Q: What does optB88-vdW//rev-vdW-DF2 give for the reaction Rh(CH2CHCHCH2)(Cp)* → Rh(Cp)* + CH2CHCHCH2* on Rh(111) precovered with 5.7 NH per nm² (surface cell area 1.57 nm²) (remark: the same calculation in rev-vdW-DF2 missed its lab check on clean surfaces' barriers; the barrier may be too high, as the path starts above the reactants' lowest state; the saddle has no imaginary mode on a rigid slab; DFT didn't follow the whole path)?
A: The energy of the transition state relative to the gas-phase reactant is -0.23 eV.

Q: What does rev-vdW-DF2 give for cleavage of TiI4* into TiI3* + I* on an Al3Ti(110) slab terminated by Al and pre-covered by 3.6 CH3CH(CH2)CH3 per nm² (surface cell area 1.4 nm²) (remark: this method missed its lab check on clean surfaces' barriers; any barrier to entering the layer is left out)?
A: The energy of the transition state relative to the gas-phase reactant is 0.19 eV.

Q: What does RPBE//rev-vdW-DF2 give for the reaction Ni(iPr-dad)2* → Ni(CH3CH(CH3)NCHCHNC(CH3)CH3)(iPr-dad)* + H* on Ni/Si-terminated NiSi(111) precovered with 3.9 I per nm² (1.54 nm² cell, iPr-dad: 1,4-diisopropyl-1,4-diazabutadiene) (remark: any barrier to entering the layer is left out)?
A: The energy of the transition state relative to the gas-phase reactant is 2.35 eV.

Q: What does r2SCAN+rVV10//rev-vdW-DF2 give for the splitting of surface-bound WOCl4 into adsorbed WCl4 and one oxygen adatom on the silicon-terminated (112) face of tetragonal WSi2 precovered with 6.4 chlorine atoms per square nanometer (surface cell area 1.24 nm²) (remark: the same calculation in rev-vdW-DF2 missed its lab check on clean surfaces' barriers; the layer has a lower arrangement that the search missed; the saddle has no imaginary mode on a rigid slab; the surface itself rearranges; the layer rearranges into a higher form than its reference, and a lower one may exist; may include a further rebuilding of the surface; DFT didn't follow the whole path; the saddle is mainly another motion than the bond's breaking)?
A: The energy of the transition state relative to the gas-phase reactant is 0.83 eV.

Task: estimate the optB88-vdW//rev-vdW-DF2 result for the reaction SiH3CH3* → SiH2CH3* + H* on Si-terminated MnP-type RhSi(011) (axes b < a < c) precovered with 8.8 CH3 per nm² (surface cell area 1.58 nm²) (remark: the same calculation in rev-vdW-DF2 missed its lab check on clean surfaces' barriers; the layer has a lower arrangement that the search missed; the barrier may be too high, as the path starts above the reactants' lowest state; counts from the reactant's rearranged layer; the top may be too high, as its layer is in a higher form than the reactant's; the search may have missed a lower arrangement of the layer).
Answer: energy of the transition state relative to the gas-phase reactant 1.01 eV

Q: What does optB88-vdW//rev-vdW-DF2 give for the reaction Ir(cod)(Cp)* → Ir(cyclo[CCHCHCHCH])(cod)* + H* on Ir(111) precovered with 5.6 CO per nm² (1.61 nm² cell, cod: 1,5-cyclooctadiene) (remark: the same calculation in rev-vdW-DF2 missed its lab check on clean surfaces' barriers; the barrier may be too low, as DFT didn't follow the whole path; any barrier to entering the layer is left out)?
A: The energy of the transition state relative to the gas-phase reactant is -1.30 eV.

Q: What does optB88-vdW//rev-vdW-DF2 give for the reaction Ru(cymene)(chd)* → Ru(cyclo[CH2CHCHCHCHCH])(cymene)* + H* on Ru(10-15) precovered with 5.9 NH per nm² (1.69 nm² cell, chd: 1,3-cyclohexadiene, cymene: p-cymene) (remark: the same calculation in rev-vdW-DF2 missed its lab check on clean surfaces' barriers; the layer rearranges into a higher form than its reference, and a lower one may exist; the search may have missed a lower arrangement of the layer)?
A: The energy of the transition state relative to the gas-phase reactant is -2.04 eV and the energy of the transition state less that on the clean surface, both relative to the gas is 3.32 eV.

Task: estimate the rev-vdW-DF2 result for the elementary step MoO2Br2* → MoOBr2* + O* on CO-covered Mo(110) with 10.7 preadsorbed CO per nm² (surface cell area 1.12 nm²) (remark: this method missed its lab check on clean surfaces' barriers; the saddle has no imaginary mode on a rigid slab; any barrier to entering the layer is left out; further bonds break past the saddle).
Answer: energy of the transition state relative to the gas-phase reactant -0.89 eV

Q: What does RPBE//rev-vdW-DF2 give for the reaction Cu(P(CH3)3)(acac)* → Cu(P(CH3)3)* + acac* on Al-terminated θ-CuAl2(001) precovered with 15.9 Al per nm² (1.83 nm² cell, acac: acetylacetonate) (remark: the saddle has no imaginary mode on a rigid slab; the top lies below the separated reactants or products)?
A: The energy of the transition state relative to the gas-phase reactant is -1.26 eV.

Task: estimate the RPBE//rev-vdW-DF2 result for the reaction SiH3N(CH3)2* → N(CH3)2* + SiH3* on Si-terminated C54-TiSi2(111) precovered with 10.3 Cl per nm² (1.36 nm² cell) (remark: the layer has a lower arrangement that the search missed; the barrier may be too high, as the path starts above the reactants' lowest state; the surface itself rearranges; counts from the reactant's rearranged layer; the top may be too high, as its layer is in a higher form than the reactant's; may include a further rebuilding of the surface; DFT didn't follow the whole path).
Answer: energy of the transition state relative to the gas-phase reactant 3.90 eV

Task: estimate the rev-vdW-DF2 result for the surface reaction SiHCl3* → SiCl3* + H* over IrSi(011), Si-terminated, axes b < a < c, with a preadsorbed Ir density of 19.1 per nm² (surface cell area 1.57 nm²) (remark: this method missed its lab check on clean surfaces' barriers; further bonds break past the saddle).
Answer: energy of the transition state relative to the gas-phase reactant -0.40 eV

Task: estimate the r2SCAN+rVV10//rev-vdW-DF2 result for the splitting of surface-bound Si3H8 into adsorbed SiH3SiHSiH3 and one hydrogen adatom on the silicon-terminated (112) face of tetragonal MoSi2 precovered with 8.1 chlorine atoms per square nanometer (surface cell area 1.24 nm²) (remark: the same calculation in rev-vdW-DF2 missed its lab check on clean surfaces' barriers; the layer has a lower arrangement that the search missed; the surface itself rearranges; the layer rearranges into a higher form than its reference, and a lower one may exist; may include a further rebuilding of the surface).
Answer: energy of the transition state relative to the gas-phase reactant 1.53 eV and energy of the transition state less that on the clean surface, both relative to the gas 1.73 eV

Q: What does RPBE//rev-vdW-DF2 give for the reaction Co(EtCp)2* → Co(cyclo[C(CHCH3)CHCHCHCH])(EtCp)* + H* on Si-terminated CoSi2(111) precovered with 4.7 I per nm² (1.49 nm² cell)?
A: The energy of the transition state relative to the gas-phase reactant is 1.42 eV and the energy of the transition state less that on the clean surface, both relative to the gas is 0.40 eV.

Task: estimate the rev-vdW-DF2 result for the reaction SiH2I2* → SiHI2* + H* on Si-terminated NiSi2(111) precovered with 5.2 CH2CHCH2 per nm² (1.15 nm² cell) (remark: this method missed its lab check on clean surfaces' barriers; the layer has a lower arrangement that the search missed; the surface itself rearranges; the search may have missed a lower arrangement of the layer; the barrier may be too low, as DFT didn't follow the whole path).
Answer: energy of the transition state relative to the gas-phase reactant 0.68 eV

Task: estimate the RPBE//rev-vdW-DF2 result for the reaction SiH4* → SiH3* + H* on Ru/Si-terminated CsCl-type RuSi(110) precovered with 13.4 O per nm² (0.97 nm² cell) (remark: the layer has a lower arrangement that the search missed; the surface itself rearranges; counts from the reactant's rearranged layer; the top may be too high, as its layer is in a higher form than the reactant's; may include a further rebuilding of the surface; DFT didn't follow the whole path; an earlier saddle may be higher).
Answer: energy of the transition state relative to the gas-phase reactant 1.12 eV

Q: What does optB88-vdW//rev-vdW-DF2 give for the reaction Al(CH3)2Cl* → Al(CH3)Cl* + CH3* on Al/Co-terminated CoAl(110) precovered with 6.6 Cl per nm² (0.91 nm² cell) (remark: the same calculation in rev-vdW-DF2 missed its lab check on clean surfaces' barriers; the program warned about an electronic state; the layer rearranges into a higher form than its reference, and a lower one may exist; any barrier to entering the layer is left out)?
A: The energy of the transition state relative to the gas-phase reactant is -0.05 eV.

Q: What does RPBE//rev-vdW-DF2 give for the reaction Pt(CH3)3(Cp)* → Pt(CH2)(CH3)2(Cp)* + H* on Si-terminated PtSi(011) (axes b < a < c) precovered with 15.8 Si per nm² (surface cell area 1.58 nm²) (remark: the search may have missed a lower arrangement of the layer)?
A: The energy of the transition state relative to the gas-phase reactant is 2.15 eV.

Q: What does RPBE//rev-vdW-DF2 give for the reaction Ni(CH2CHCH2)(Cp)* → Ni(cyclo[CCHCHCHCH])(CH2CHCH2)* + H* on Al/Ni-terminated NiAl(110) precovered with 10.7 H per nm² (0.94 nm² cell)?
A: The energy of the transition state relative to the gas-phase reactant is 1.75 eV and the energy of the transition state less that on the clean surface, both relative to the gas is 0.25 eV.

Q: What does r2SCAN+rVV10//rev-vdW-DF2 give for the elementary step SiH3N(C(CH3)(NCH3))(CH3)* → SiH3* + Me-amd* on the (0001) surface of cobalt (Me-amd: N,N'-dimethylacetamidinate) (remark: the same calculation in rev-vdW-DF2 missed its lab check; it probably has a faster way to split; only an estimate, as no saddle converged; a reactant or product has no intact minimum)?
A: The energy of the transition state relative to the gas-phase reactant is -0.41 eV.

Task: estimate the r2SCAN+rVV10//rev-vdW-DF2 result for Al(CH3)3* → Al(CH3)2* + CH3* on I-precovered, Al-terminated Al3Ta(110) (5.7 I/nm²) (surface cell area 1.4 nm²) (remark: the same calculation in rev-vdW-DF2 missed its lab check on clean surfaces' barriers; any barrier to entering the layer is left out; only an estimate, as no saddle converged).
Answer: energy of the transition state relative to the gas-phase reactant -0.29 eV

Task: estimate the rev-vdW-DF2 result for the reaction AlH(CH3)2* → Al(CH3)2* + H* on Al-terminated γ-TiAl(110) precovered with 7.3 I per nm² (surface cell area 1.37 nm²) (remark: this method missed its lab check on clean surfaces' barriers; the layer has a lower arrangement that the search missed; the surface itself rearranges; counts from the reactant's rearranged layer; the search may have missed a lower arrangement of the layer; may include a further rebuilding of the surface; the barrier may be too low, as DFT didn't follow the whole path; any barrier to entering the layer is left out).
Answer: energy of the transition state relative to the gas-phase reactant -0.68 eV

Task: estimate the RPBE//rev-vdW-DF2 result for the reaction TaBr5* → TaBr4* + Br* on Si-terminated TaSi2(10-12) precovered with 3.9 N(CH3)2 per nm² (1.53 nm² cell) (remark: the surface itself rearranges).
Answer: energy of the transition state relative to the gas-phase reactant 1.70 eV

Task: estimate the optB88-vdW//rev-vdW-DF2 result for the reaction NiCp(NO)* → Ni(NO)* + (Cp)* on Ni-terminated δ-Ni2Si(100) (axes b < a < c) precovered with 2.9 N(CH3)2 per nm² (surface cell area 1.05 nm²) (remark: the same calculation in rev-vdW-DF2 missed its lab check on clean surfaces' barriers; the barrier may be too high, as the path starts above the reactants' lowest state; the layer rearranges into a higher form than its reference, and a lower one may exist; a lower path, on which other bonds change too, may exist).
Answer: energy of the transition state relative to the gas-phase reactant -0.76 eV and energy of the transition state less that on the clean surface, both relative to the gas 1.05 eV

Q: What does RPBE//rev-vdW-DF2 give for the formation of CoH(PF3)3* and PF3* from CoH(PF3)4* on the Co/Si-terminated (100) facet of CoSi already carrying 14.1 Si adatoms per nm² (surface cell area 1.56 nm²)?
A: The energy of the transition state relative to the gas-phase reactant is 2.15 eV.